DFT results

crystal & space group & method & result \\
\hline
body-centered cubic Ni & - & DFT (r2SCAN) & density of electronic states g(E) within roughly 0.2 eV on either side of the Fermi level 1.737 states/eV per atom; mean Fermi velocity ⟨v$_F$⟩ 3.122 10⁵ m/s \\
orthorhombic Cu$_2$Sr$_2$SiGe & Pmm2 & DFT (r2SCAN) & density of electronic states g(E) within roughly 0.2 eV on either side of the Fermi level 0.543 states/eV per atom \\